Calculated properties

[B3LYP-D4/C-PCM] first transition state in the aqueous cleavage of the Hf-O bond of Hf(OH)3-OAl(OH)2(H2O) (a cluster model of doped or mixed HfO2) by H2O2 (keeping its O-O bond), 3 further explicit waters, etchant at 1 mol/L, a path on which the metal first binds the new group; at this point: Hf-O forms: bond-forming Hf–O distance = 3.028 Å
[ωB97X-D3(BJ)] gas-phase formation of Hf(CH₃O)₃Cl and SiH₂ClOCH₃ from Hf(CH₃O)₄ and SiH₂Cl₂ via ligand exchange: length of the reacting Hf–O bond in the first reactant = 1.93 Å, Mayer bond order (MBO) of the reactive Hf–O bond in the first reactant = 0.98, Hirshfeld partial charge on the Hf atom of the first reactant = 0.88 e, r(Si-Cl) for the reacting bond of reactant 2 = 2.04 Å, MBO(Si–Cl) for the reacting bond in the second reactant = 1.18, Hirshfeld charge at the Si center of the second reactant = 0.35 e
[ωB97X-D3(BJ)] reactant-side complex (gas-phase ligand exchange, Hf(CH₃O)₂(CH₃)₂ + Al(CH₃)₃ → Hf(CH₃O)(CH₃)₃ + Al(CH₃O)(CH₃)₂), singlet: Hf–O distance (bond broken in the reaction) = 1.92 Å, Mayer bond order of the Hf–O bond broken in the reaction = 1.11, Al–C distance (bond broken in the reaction) = 2.03 Å, Mayer bond order of the Al–C bond broken in the reaction = 0.79, Hf-C bond distance (bond that forms during the reaction) = 2.62 Å, Hf-C Mayer bond order (bond formed by the reaction) = 0.32
[ωB97X-D3(BJ)] an intermediate of the gas-phase ligand exchange Hf(CH3O)4 + SiH3N(CH3)2 → Hf(N(CH3)2)(CH3O)3 + SiH3OCH3, singlet, with both the old and the new bonds: Hf–O distance (bond broken in the reaction) = 2.07 Å, Mayer bond order of the Hf–O bond broken in the reaction = 0.62, Si–N distance (bond broken in the reaction) = 1.82 Å, Mayer bond order of the Si–N bond broken in the reaction = 0.82, Hf-N bond distance (bond that forms during the reaction) = 2.36 Å, Hf-N Mayer bond order (bond formed by the reaction) = 0.36